According to transition-state theory on rev-vdW-DF2//r2SCAN+rVV10, the reaction [C6H5S]* + HfCl4 → Cl* + [C6H5S]HfCl3 at a full inhibitor layer of benzenethiol (bound by PhSH + OH* → C6H5S* + H2O; 4.2 per nm²) on amorphous HfO2 surface with an OH density of 6.7 nm⁻² (at a gas pressure of 10 Pa, in a 1.19 nm² simulation cell) (remark: not checked against measurements; in the adsorbed product the ligand only bridges to the surface; one patch of a glass that a learned potential made; other bonds change too; with estimated vibrations) has a log10 of the net turnover frequency in s⁻¹ at 150 °C, neglecting competing reactions of -6.4, a log10 of the net turnover frequency in s⁻¹ at 250 °C, neglecting competing reactions of -5.4 and a log10 of the net turnover frequency in s⁻¹ at 350 °C, neglecting competing reactions of -4.7. According to transition-state theory on HSE06-D3(BJ)//r2SCAN+rVV10, the reaction O-H* + Ru(EtCp)2 → O-Ru(EtCp)* + EtCpH (Ru(EtCp)2 = bis(ethylcyclopentadienyl)ruthenium) at a full inhibitor layer of tris(dimethylamino)(methyl)silane (bound by SiMe(NMe2)3 + H* → SiC5H15N2* + C2H7N; 1.4 per nm²), less one molecule per cell, on amorphous SiO2 surface with an OH density of 4.1 nm⁻² (at a gas pressure of 10 Pa, in a 1.45 nm² simulation cell) (remark: not checked against measurements; one patch of a glass that a learned potential made; the product can fall back, so it assumes a further step that takes 1 s; the slab has a lower form; with estimated vibrations) has a log10 of the net turnover frequency in s⁻¹ at 150 °C, neglecting competing reactions of -14.0, a log10 of the net turnover frequency in s⁻¹ at 250 °C, neglecting competing reactions of -13.6 and a log10 of the net turnover frequency in s⁻¹ at 350 °C, neglecting competing reactions of -12.0. According to transition-state theory on rev-vdW-DF2//r2SCAN+rVV10, the reaction [C2H3O2]* + Ru(EtCp)2 → EtCp* + [C2H3O2]Ru(EtCp)* (Ru(EtCp)2 = bis(ethylcyclopentadienyl)ruthenium) at a full inhibitor layer of acetic acid (bound by AcOH + OH* → C2H3O2* + H2O; 5.4 per nm²) on amorphous Al2O3 surface with an OH density of 7.2 nm⁻² (at a gas pressure of 10 Pa, in a 1.11 nm² simulation cell) (remark: not checked against measurements; crowded by its periodic images; from a constrained structure, not a true saddle; one patch of a glass that a learned potential made; the final products' energy is unknown; the reference layer relaxed to a lower form; the slab has a lower form; with estimated vibrations) has a log10 of the net turnover frequency in s⁻¹ at 150 °C, neglecting competing reactions of -56.3, a log10 of the net turnover frequency in s⁻¹ at 250 °C, neglecting competing reactions of -46.0 and a log10 of the net turnover frequency in s⁻¹ at 350 °C, neglecting competing reactions of -39.0. At the transition-state theory on rev-vdW-DF2//r2SCAN+rVV10 level, the reaction HfCp(NMe2)3 → C11H22HfN3* + H* (by C-H scission; HfCp(NMe2)3 = (cyclopentadienyl)tris(dimethylamido)hafnium) at a full inhibitor layer of 3-hexyne (bound by hexyne → C6H9* + ½ H2; 3.2 per nm²) on Ru (0001), bare (at a gas pressure of 10 Pa, in a 1.57 nm² simulation cell) (remark: not checked against measurements; a product has no bond to the surface, and might desorb; assumes that the H is carried off; with estimated vibrations) shows a log10 of the net turnover frequency in s⁻¹ at 150 °C, neglecting competing reactions of -20.3, a log10 of the net turnover frequency in s⁻¹ at 250 °C, neglecting competing reactions of -17.8 and a log10 of the net turnover frequency in s⁻¹ at 350 °C, neglecting competing reactions of -16.0. According to transition-state theory on optB88-vdW//r2SCAN+rVV10, the reaction HfCp(NMe2)3 → Hf(C5H5)(NMe2)2* + NMe2* (HfCp(NMe2)3 = (cyclopentadienyl)tris(dimethylamido)hafnium) at a full inhibitor layer of methanesulfonic acid (bound by MeSO3H → CH3SO3* + ½ H2; 6.1 per nm²), less one molecule per cell, on bare W(110) (1.48 nm² cell, gas at 10 Pa) (remark: not checked against measurements; a lower path may exist; from a constrained structure, not a true saddle; the final products' energy is unknown; the inhibitors move aside, over an unknown barrier; with estimated vibrations) has a log10 of the net turnover frequency in s⁻¹ at 150 °C, neglecting competing reactions of -68.0, a log10 of the net turnover frequency in s⁻¹ at 250 °C, neglecting competing reactions of -56.4 and a log10 of the net turnover frequency in s⁻¹ at 350 °C, neglecting competing reactions of -48.5. According to transition-state theory on r2SCAN+rVV10, the reaction O-H* + MoO2Cl2 → O-MoO2Cl* + HCl at a full inhibitor layer of butylphosphonic acid (bound by BuPO3H2 + OH* → PC4H10O3* + H2O; 3.4 per nm²), less one molecule per cell, on amorphous TiO2 surface with an OH density of 4.1 nm⁻² (at a gas pressure of 10 Pa, in a 1.46 nm² simulation cell) (remark: not checked against measurements; a lower path may exist; an unconfirmed saddle; one patch of a glass that a learned potential made; the reference layer relaxed to a lower form; the separated products may be too high; with estimated vibrations) has a log10 of the net turnover frequency in s⁻¹ at 250 °C, neglecting competing reactions of -7.9, a log10 of the net turnover frequency in s⁻¹ at 400 °C, neglecting competing reactions of -5.7 and a log10 of the net turnover frequency in s⁻¹ at 550 °C, neglecting competing reactions of -4.3. At the transition-state theory on r2SCAN+rVV10 level, the reaction N-H* + MoO2Cl2 → N-MoO2Cl* + HCl at a full inhibitor layer of methanesulfonic acid (bound by MeSO3H + NH2* → CH3SO3* + NH3; 3.4 per nm²) on amorphous Si3N4 with 4.3 NH2 and 4.3 NH per 100 Å² of surface (at a gas pressure of 10 Pa, in a 1.16 nm² simulation cell) (remark: not checked against measurements; its edge-sharing tetrahedra may be unusually reactive; one patch of a glass that a learned potential made; the slab has a lower form; with estimated vibrations) shows a log10 of the net turnover frequency in s⁻¹ at 250 °C, neglecting competing reactions of -9.0, a log10 of the net turnover frequency in s⁻¹ at 400 °C, neglecting competing reactions of -7.2 and a log10 of the net turnover frequency in s⁻¹ at 550 °C, neglecting competing reactions of -6.0. According to transition-state theory on r2SCAN+rVV10, the reaction [C5H7O2]* + TiCl4 → Cl* + [C5H7O2]TiCl3* at a full inhibitor layer of acetylacetone (enol) (bound by Hacac → C5H7O2* + ½ H2; 3.4 per nm²) on clean TiN(100) (at a gas pressure of 10 Pa, in a 1.78 nm² simulation cell) (remark: not checked against measurements; from a constrained structure, not a true saddle; in the adsorbed product the ligand only bridges to the surface; other bonds change too; the adsorbed precursor is ionized, so this holds only at about one per cell; the product can fall back, so it assumes a further step that takes 1 s; the top may be a constrained point on the way into the layer; with estimated vibrations) has a log10 of the net turnover frequency in s⁻¹ at 150 °C, neglecting competing reactions of -8.9, a log10 of the net turnover frequency in s⁻¹ at 250 °C, neglecting competing reactions of -7.4 and a log10 of the net turnover frequency in s⁻¹ at 350 °C, neglecting competing reactions of -7.8. According to transition-state theory on rev-vdW-DF2//r2SCAN+rVV10, the reaction HfCl4 → HfCl3* + Cl* at a full inhibitor layer of 1,3-dimethylimidazol-2-ylidene (bound by IMe → C5H7N2* + ½ H2; 3.4 per nm²), less one molecule per cell, on bare Cu(111) (1.48 nm² cell, gas at 10 Pa) (remark: not checked against measurements; the inhibitors move aside, over an unknown barrier; the product can fall back, so it assumes a further step that takes 1 s; with estimated vibrations) has a log10 of the net turnover frequency in s⁻¹ at 150 °C, neglecting competing reactions of -4.4, a log10 of the net turnover frequency in s⁻¹ at 250 °C, neglecting competing reactions of -5.9 and a log10 of the net turnover frequency in s⁻¹ at 350 °C, neglecting competing reactions of -6.8. According to transition-state theory on ωB97M-V//r2SCAN+rVV10, the reaction O-H* + SiH3Me → O-SiH2Me* + H2 (SiH3Me = methylsilane) on amorphous Si2N2O with 1.7 NH2, 3.4 OH and 3.4 NH per nm² (1.18 nm² cell, gas at 10 Pa) (remark: r2SCAN+rVV10 missed its lab check on sticking probabilities; its edge-sharing tetrahedra may be unusually reactive; one patch of a glass that a learned potential made; the slab has a lower form) has a log10 of the net turnover frequency in s⁻¹ at 150 °C, neglecting competing reactions of -11.8, a log10 of the net turnover frequency in s⁻¹ at 250 °C, neglecting competing reactions of -9.5, a log10 of the net turnover frequency in s⁻¹ at 350 °C, neglecting competing reactions of -7.8 and a log10 of the net turnover frequency in s⁻¹ at 450 °C, neglecting competing reactions of -6.6. According to transition-state theory on optB88-vdW//r2SCAN+rVV10, the reaction C4H11OSi* + H2 → SiMe3(OMe) + H* at a full inhibitor layer of methoxytrimethylsilane (bound by SiMe3(OMe) → SiC4H11O* + ½ H2; 2.6 per nm²) on Mo (110), bare (at a gas pressure of 10 Pa, in a 1.54 nm² simulation cell) (remark: r2SCAN+rVV10 missed its lab check on layers' densities and losses; a barrierless path may exist; a higher saddle may lie on the way; a lower path may exist; the adsorbed molecule has a nearly broken bond; the saddle covers only part of the step) has a log10 of the net turnover frequency in s⁻¹ at 150 °C, neglecting competing reactions of -6.5, a log10 of the net turnover frequency in s⁻¹ at 250 °C, neglecting competing reactions of -2.7, a log10 of the net turnover frequency in s⁻¹ at 350 °C, neglecting competing reactions of -0.2 and a log10 of the net turnover frequency in s⁻¹ at 450 °C, neglecting competing reactions of 0.5. At the transition-state theory on optB88-vdW//r2SCAN+rVV10 level, the reaction O-H* + Hf(NMe2)4 → O-Hf(NMe2)3* + HNMe2 (Hf(NMe2)4 = tetrakis(dimethylamido)hafnium) at a full inhibitor layer of acetylacetone (enol) (bound by Hacac + OH* → C5H7O2* + H2O; 2.8 per nm²) on Co native oxide surface model: wurtzite CoO(0001), 5.7 OH/nm², all bridging (at a gas pressure of 10 Pa, in a 1.40 nm² simulation cell) (remark: not checked against measurements; from a constrained structure, not a true saddle; the true top may be higher; this method nearly closes the oxide's gap; with estimated vibrations) shows a log10 of the net turnover frequency in s⁻¹ at 150 °C, neglecting competing reactions of -12.9, a log10 of the net turnover frequency in s⁻¹ at 250 °C, neglecting competing reactions of -11.5 and a log10 of the net turnover frequency in s⁻¹ at 350 °C, neglecting competing reactions of -10.5.